Computed values

[r²SCAN+rVV10] isolated Nb_ad on pseudomorphic Nb_2ML/Mo(110) (remark: functionals disagree on its spin; the added element's arrangement is assumed): adatom–Nb bond length (shortest) at the most stable site = 2.57 Å, height h at the preferred adsorption site, above the top atom of the clean surface = 1.92 Å, net atomic charge from Bader analysis at the most stable site = -0.01 e, magnitude of the adatom's Hirshfeld magnetic moment (spin only) at the lowest-energy site = 1.35 μ_B
[r²SCAN+rVV10] single Mo atom adsorbed on a pseudomorphic Nb bilayer on W(110) (remark: the added element's arrangement is assumed): adatom–Nb bond length (shortest) at the most stable site = 2.43 Å, height h at the preferred adsorption site, above the top atom of the clean surface = 1.71 Å, net atomic charge from Bader analysis at the most stable site = -0.43 e, magnitude of the adatom's Hirshfeld magnetic moment (spin only) at the lowest-energy site = 0.00 μ_B
[r²SCAN+rVV10] lone molybdenum adatom on a pseudomorphic Nb monolayer film on Ta(110) (remark: the added element's arrangement is assumed): adatom–Nb bond length (shortest) at the most stable site = 2.40 Å, height h at the preferred adsorption site, above the top atom of the clean surface = 1.63 Å, net atomic charge from Bader analysis at the most stable site = -0.51 e, magnitude of the adatom's Hirshfeld magnetic moment (spin only) at the lowest-energy site = 0.00 μ_B
[r²SCAN+rVV10] isolated Mo adatom on Nb(110): nearest Nb neighbor distance in the transition-state geometry of the most favorable hop = 2.35 Å, saddle-point height over the outermost atom of the clean surface, lowest-energy hopping path = 1.74 Å, Bader charge at the transition state for the most favourable hop = -0.42 e, absolute value of the Hirshfeld-projected spin moment on the adatom, easiest-hop TS = 0.00 μ_B